Crystal; Case; Method; Remark; Reaction energy from the separated reactants to the adsorbed products [eV]; ΔE, separated reactants → separated products [eV]; Byproduct desorption energy, E_des [eV]
chlorinated (-111) face of monoclinic-phase HfO2 with 2.3 singly coordinated and 6.9 bridging Cl ligands per nm²; reaction Cl* + Hf(NMe2)4 → NMe2* + HfCl(NMe2)3 (Hf(NMe2)4 = tetrakis(dimethylamido)hafnium), slab cell with a surface area of 1.31 nm²; HSE06-D3(BJ)//r²SCAN+rVV10; "not checked against measurements; includes the strain of a crowded layer"; -0.85; -0.04; 0.81